Computed values

Calculations on a gallium-for-zinc substitution (site 1 of 3) in Sr4Zn3Si (space group Pmm2, #25) (1 out of 12) with PET-OMat-S (machine-learned potential) yield a ΔE_sub of -0.33 eV.
With DFT (PBEsol), we obtain for a mercury-for-indium substitution in Ni3AuInBi (space group P3m1, #156) (1 out of 6) a ΔE_sub of 0.52 eV.
Calculations on an arsenic-for-antimony substitution in Ba6PtSb2 (space group P31m, #157) (1 out of 6) with DFT (LDA) (remark: doubtful: it includes the strain energy of another functional's geometry) yield a ΔE_sub of -0.06 eV.
With vdW-DF-cx, we obtain for a molybdenum-for-niobium substitution (next to 4 Ge, 4 Nb, 4 Ni and 1 Si) in Nb2Ni2GeSi (space group P4mm, #99) (1 out of 8) (remark: doubtful: it includes the strain energy of another functional's geometry) a ΔE_sub of 0.76 eV.
With OFR2, we obtain for a copper-for-nickel substitution (next to 12 Al) in Ni3Al8 (space group C2/m, #12) (1 out of 9) (remark: doubtful: it includes the strain energy of another functional's geometry) a ΔE_sub of 0.80 eV.
With HSE06+D3(BJ), we obtain for a gallium-for-platinum substitution (next to 5 S and 1 Se) in Pt4S3Se3Te2 (space group P1, #1) (1 out of 8) (remark: doubtful: it includes the strain energy of another functional's geometry) a ΔE_sub of -0.77 eV.
Calculations on Sn substituting for Ga in Na3GaI4 (space group I4/mmm) (1 in 4) with DFT (PBEsol) yield a ΔE_sub of 1.18 eV.
With GAM, we obtain for a chromium-for-germanium substitution in double perovskite MgLa2GeO6 (1 out of 4) a ΔE_sub of 0.36 eV.
With SevenNet-l3i5 (machine-learned potential), we obtain for a silicon-for-bismuth substitution in GeBi2Te4 (space group R-3m, #166) (1 out of 8) (remark: doubtful: it includes the strain energy of another functional's geometry) a ΔE_sub of 1.04 eV.
Calculations on Sn substituting for Al (site 1 of 2) in Ga3Al4P7 (space group Imm2) (1 in 8) with DFT (r2SCAN) yield a ΔE_sub of 2.45 eV.
Calculations on a sodium-for-niobium substitution (12-fold site) in Nb3B4 (space group C2/m, #12) (1 out of 15) with PET-MAD-S 1.6 (machine-learned potential) yield a ΔE_sub of 3.02 eV.
Calculations on a germanium-for-tin substitution (site 5 of 5) in Zr4NbNi5Sn5 (space group R3m, #160) (1 out of 15) with BEEF-vdW (remark: doubtful: it includes the strain energy of another functional's geometry) yield a ΔE_sub of -0.14 eV.
With DFT (r2SCAN), we obtain for Cd substituting for Ga (site 2 of 4) in In2Ga4P5As (space group P3m1) (1 in 16) a ΔE_sub of 1.33 eV.
With DFT (r2SCAN), we obtain for a selenium-for-bromine substitution in CaHSBr (space group P63mc, #186) (1 out of 18) a ΔE_sub of 2.70 eV.
With DFT (r2SCAN), we obtain for a ruthenium-for-silicon substitution in zincblende SiGe (space group F-43m, #216) (1 out of 16) a ΔE_sub of 1.36 eV.
Calculations on Pd substituting for Rh in Zr2NbRh (space group P4/mmm) (1 in 8) with DFT (r2SCAN) yield a ΔE_sub of 0.23 eV.